Calculated properties

Formula; System; Method; Remark; Result
wurtzite GaN with Li on 4.17% of the cation sites and P on 4.17% of the cation sites; stress-free, one quasi-random Ga44Li2P2N48 cell, single domain; r2SCAN+rVV10; this method missed its lab check; "piezoelectric constant d33 2.7 pm/V; piezoelectric constant d31 -1.4 pm/V; piezoelectric constant d15 -3.2 pm/V; piezoelectric constant d33,f of a clamped film (along c) 2.01 pm/V"
polar orthorhombic (Pca21) ZrO2 with Al on 6.25% of the cation sites, compensating vacancies on 1.56% of the O sites and uncompensated vacancies on 3.12% of the O sites; stress-free, one quasi-random Zr30Al2O61 cell, single domain, axis 1 the long one and 3 along the polarization as counted from fluorite; HSE06; not checked against measurements; "piezoelectric constant d33 -1.4 pm/V; piezoelectric constant d31 -1.5 pm/V; piezoelectric constant d32 -1.9 pm/V; piezoelectric constant d15 -2.0 pm/V; piezoelectric constant d24 13.5 pm/V; piezoelectric constant d33,f of a clamped film (along c) -2.48 pm/V"
wurtzite Al0.67Sc0.33N with La on 4.17% of the cation sites; stress-free, one quasi-random Al30Sc16La2N48 cell, single domain; r2SCAN; the same calculation in r2SCAN+rVV10 missed its lab check; "piezoelectric constant d33 20.3 pm/V; piezoelectric constant d31 -7.5 pm/V; piezoelectric constant d15 -3.5 pm/V; piezoelectric constant d33,f of a clamped film (along c) 11.39 pm/V"
wurtzite GaN co-doped with Ca (4.17% of cation sites) and Hf (4.17% of cation sites); stress-free, one quasi-random Ga44Ca2Hf2N48 cell, single domain; LDA; the same calculation in r2SCAN+rVV10 missed its lab check; "piezoelectric constant d33 4.2 pm/V; piezoelectric constant d31 -2.0 pm/V; piezoelectric constant d15 -3.7 pm/V; piezoelectric constant d33,f of a clamped film (along c) 2.95 pm/V"
polar orthorhombic ZrO2 (space group Pca2_1) with 12.5% of the cations replaced by Al and 12.5% by Nb; stress-free, one quasi-random Zr24Al4Nb4O64 cell, single domain, axis 1 the long one and 3 along the polarization as counted from fluorite; r2SCAN+rVV10; "not checked against measurements; uncertain, as one strain is very soft"; "piezoelectric constant d33 -2.9 pm/V; piezoelectric constant d31 -11.6 pm/V; piezoelectric constant d32 -2.4 pm/V; piezoelectric constant d15 -11.5 pm/V; piezoelectric constant d24 9.6 pm/V"
wurtzite Al0.75Sc0.25N with Hf on 2.08% of the cation sites and C on 2.08% of the anion sites; stress-free, one quasi-random Al35Sc12HfCN47 cell, single domain; PBEsol; the same calculation in r2SCAN+rVV10 missed its lab check; "piezoelectric constant d33 21.9 pm/V; piezoelectric constant d31 -7.9 pm/V; piezoelectric constant d15 -2.7 pm/V; piezoelectric constant d33,f of a clamped film (along c) 12.25 pm/V"
wurtzite ZnO with hafnium substituted on 2.08% of cation sites and a compensating cation-vacancy concentration of 2.08% of cation sites; stress-free, one quasi-random Zn46HfO48 cell, single domain; PBEsol; "the same calculation in r2SCAN+rVV10 missed its lab check; the gap is narrow, which makes responses unsure"; "piezoelectric constant d33 14.5 pm/V; piezoelectric constant d31 -6.4 pm/V; piezoelectric constant d15 -13.1 pm/V; piezoelectric constant d33,f of a clamped film (along c) 7.61 pm/V"
polar orthorhombic ZrO2 (space group Pca2_1) with 3.12% of the cations replaced by Lu and 3.12% by Nb; stress-free, one quasi-random Zr30LuNbO64 cell, single domain, axis 1 the long one and 3 along the polarization as counted from fluorite; r2SCAN; not checked against measurements; "piezoelectric constant d33 -1.8 pm/V; piezoelectric constant d31 -4.5 pm/V; piezoelectric constant d32 -2.9 pm/V; piezoelectric constant d15 -4.0 pm/V; piezoelectric constant d24 8.9 pm/V; piezoelectric constant d33,f of a clamped film (along c) -4.01 pm/V"
wurtzite AlN with Ga on 12.5% of the cation sites and Lu on 12.5% of the cation sites; stress-free, one quasi-random Al36Ga6Lu6N48 cell, single domain; r2SCAN; the same calculation in r2SCAN+rVV10 missed its lab check; "piezoelectric constant d33 7.2 pm/V; piezoelectric constant d31 -3.0 pm/V; piezoelectric constant d15 -3.0 pm/V; piezoelectric constant d33,f of a clamped film (along c) 4.95 pm/V"
wurtzite AlN co-doped with Mg (12.5% of cation sites) and W (4.17% of cation sites); stress-free, one quasi-random Al40Mg6W2N48 cell, single domain; PBEsol; the same calculation in r2SCAN+rVV10 missed its lab check; "piezoelectric constant d33 10.4 pm/V; piezoelectric constant d31 -3.8 pm/V; piezoelectric constant d15 -3.0 pm/V; piezoelectric constant d33,f of a clamped film (along c) 7.31 pm/V"
polar orthorhombic (Pca21) Hf0.5Zr0.5O2 with Ba on 3.12% of the cation sites and compensating vacancies on 1.56% of the O sites; stress-free, one quasi-random Zr16Hf15BaO63 cell, single domain, axis 1 the long one and 3 along the polarization as counted from fluorite; LDA; not checked against measurements; "piezoelectric constant d33 -3.2 pm/V; piezoelectric constant d31 -0.8 pm/V; piezoelectric constant d32 -3.3 pm/V; piezoelectric constant d15 -1.9 pm/V; piezoelectric constant d24 7.5 pm/V; piezoelectric constant d33,f of a clamped film (along c) -4.59 pm/V"
wurtzite-type Al0.75Sc0.25N with lutetium substituted on 2.08% of the cation sites; stress-free, one quasi-random Al35Sc12LuN48 cell, single domain; r2SCAN+rVV10; this method missed its lab check; "piezoelectric constant d33 15.1 pm/V; piezoelectric constant d31 -5.7 pm/V; piezoelectric constant d15 -2.7 pm/V; piezoelectric constant d33,f of a clamped film (along c) 9.13 pm/V"